First-principles data

Crystal & Symmetry & Case & Method & Remark & Result \\
\hline
w-AlN & - & Y atom occupying an Al lattice site, charge +1, spin 1/2, about Cs symmetry, nucleus: N with 3 Al at 1.85 to 1.88 Å and 1 Y at 2.14 Å, 3.68 Å from the atom with the most spin, mean of 2 alike & r2SCAN on HSE06 geometries & - & ¹⁴N quadrupole coupling constant e²qQ/h -0.92 MHz; spin density integrated over the atom's Voronoi cell 0.041 electrons \\
h-BN & - & complex formed by a C atom occupying a B lattice site and a N-site vacancy, at the measured lattice, charge -1, spin 1/2, about C1 symmetry, nucleus: N with 3 B at 1.44 to 1.47 Å, 2.83 Å from the atom with the most spin & r2SCAN on HSE06 geometries & this charge is never the stable one & ¹⁴N quadrupole coupling constant e²qQ/h -0.73 MHz; spin density integrated over the atom's Voronoi cell 0.030 electrons \\
wurtzite GaN & P63mc & Be on Ga's site next to P on N's site, charge 0, spin 1/2, about Cs symmetry, nucleus: N with 1 Be at 1.74 Å and 3 Ga at 1.94 to 1.97 Å, 3.02 Å from the atom with the most spin & PBEsol on HSE06 geometries & the sign means little, as η is near 1 & ¹⁴N quadrupole coupling constant e²qQ/h -0.91 MHz \\